compound & system & method & remark & change in apparent activation energy relative to the clean surface, both measured from the gas phase [eV] \\
\hline
reaction Rh(acac)(cod)* → Rh(acac)* + cod* on Rh(211) precovered with 7.9 O per nm² & 1.78 nm² cell, acac: acetylacetonate, cod: 1,5-cyclooctadiene & rev-vdW-DF2 & this method missed its lab check on clean surfaces' barriers; the surface itself rearranges; the clean surface was searched harder than the layer; DFT didn't follow the whole path; it binds differently on the clean surface & 2.65 \\
reaction Ni(CH2CHCH2)(Cp)* → Ni(CH2CHCH2)* + (Cp)* on Si-terminated NiSi2(111) precovered with 5.2 H per nm² & slab area 1.15 × 10⁻¹⁴ cm² per cell & rev-vdW-DF2 & this method missed its lab check on clean surfaces' barriers; DFT didn't follow the whole path; the clean surface's value is doubtful & 0.26 \\
reaction SiCl4* → SiCl3* + Cl* on Si-terminated IrSi(011) (axes b < a < c) precovered with 10.2 P per nm² & slab area 1.57 × 10⁻¹⁴ cm² per cell & optB88-vdW//rev-vdW-DF2 & the same calculation in rev-vdW-DF2 missed its lab check on clean surfaces' barriers; DFT didn't follow the whole path; it binds differently on the clean surface & -0.12 \\
H transfer from adsorbed CH3CH2OH to the surface, leaving adsorbed CH3CHOH, on Ir(111) already bearing 1.9 MeCp ligands per square nanometer & slab area 1.61 × 10⁻¹⁴ cm² per cell & r²SCAN+rVV10//rev-vdW-DF2 & the same calculation in rev-vdW-DF2 missed its lab check on clean surfaces' barriers; it binds differently on the clean surface; the clean surface's cell may differ in width & 0.15 \\